Computed values

r²SCAN run on scandium dioxide (C2/m) finished: root-mean-square displacement of Sc along one axis at 0 K = 0.039 Å, root-mean-square displacement of O along one axis at 0 K = 0.052 Å
r²SCAN run on hafnium monosulfide (I41md) finished: root-mean-square displacement of Hf along one axis at 0 K = 0.027 Å, root-mean-square displacement of S along one axis at 0 K = 0.042 Å
r²SCAN run on Sr6Al7O16 (I-43d) finished: root-mean-square displacement of Sr along one axis at 0 K = 0.041 Å, root-mean-square displacement of Al along one axis at 0 K = 0.043 Å, root-mean-square displacement of O along one axis at 0 K = 0.058 Å
r²SCAN run on Co13Pt3 (P-6m2) finished: root-mean-square displacement of Co along one axis at 0 K = 0.042 Å, root-mean-square displacement of Pt along one axis at 0 K = 0.029 Å
r²SCAN run on ZnYSbO (P4/nmm) finished: root-mean-square displacement of Y along one axis at 0 K = 0.039 Å, root-mean-square displacement of Zn along one axis at 0 K = 0.052 Å, root-mean-square displacement of Sb along one axis at 0 K = 0.042 Å, root-mean-square displacement of O along one axis at 0 K = 0.056 Å
r²SCAN+rVV10 run on Al2SeS2 (I41md) finished: root-mean-square displacement of Al along one axis at 0 K = 0.054 Å, root-mean-square displacement of Se along one axis at 0 K = 0.052 Å, root-mean-square displacement of S along one axis at 0 K = 0.052 Å
r²SCAN run on Cu3O2F2 (P21/c) finished: root-mean-square displacement of Cu along one axis at 0 K = 0.043 Å, root-mean-square displacement of O along one axis at 0 K = 0.053 Å, root-mean-square displacement of F along one axis at 0 K = 0.066 Å
r²SCAN run on α-triphosphorus pentanitride (C2/c) finished: root-mean-square displacement of P along one axis at 0 K = 0.038 Å, root-mean-square displacement of N along one axis at 0 K = 0.057 Å
r²SCAN+rVV10 run on Bi3ScS6 (R-3) finished: root-mean-square displacement of Bi along one axis at 0 K = 0.038 Å, root-mean-square displacement of Sc along one axis at 0 K = 0.049 Å, root-mean-square displacement of S along one axis at 0 K = 0.057 Å
r²SCAN run on TaHoCa2O6 (P21/c) finished: root-mean-square displacement of Ca along one axis at 0 K = 0.049 Å, root-mean-square displacement of Ho along one axis at 0 K = 0.030 Å, root-mean-square displacement of Ta along one axis at 0 K = 0.027 Å, root-mean-square displacement of O along one axis at 0 K = 0.058 Å
r²SCAN run on vanadium antimonate (P21/c) finished: root-mean-square displacement of V along one axis at 0 K = 0.036 Å, root-mean-square displacement of Sb along one axis at 0 K = 0.027 Å, root-mean-square displacement of O along one axis at 0 K = 0.052 Å
r²SCAN run on MoSi2-type Al2Os finished: root-mean-square displacement of Os along one axis at 0 K = 0.025 Å, root-mean-square displacement of Al along one axis at 0 K = 0.046 Å
r²SCAN+rVV10 run on KSmTe2 (R-3m) finished: root-mean-square displacement of K along one axis at 0 K = 0.064 Å, root-mean-square displacement of Sm along one axis at 0 K = 0.039 Å, root-mean-square displacement of Te along one axis at 0 K = 0.041 Å
r²SCAN run on InRh2La2 (P4/mbm) finished: root-mean-square displacement of La along one axis at 0 K = 0.039 Å, root-mean-square displacement of Rh along one axis at 0 K = 0.052 Å, root-mean-square displacement of In along one axis at 0 K = 0.043 Å
r²SCAN run on Al3GaO6 (R-3) finished: root-mean-square displacement of Ga along one axis at 0 K = 0.034 Å, root-mean-square displacement of Al along one axis at 0 K = 0.041 Å, root-mean-square displacement of O along one axis at 0 K = 0.048 Å
r²SCAN run on PuSrCs2O6 (Fm-3m) finished: root-mean-square displacement of Cs along one axis at 0 K = 0.042 Å, root-mean-square displacement of Sr along one axis at 0 K = 0.041 Å, root-mean-square displacement of Pu along one axis at 0 K = 0.027 Å, root-mean-square displacement of O along one axis at 0 K = 0.067 Å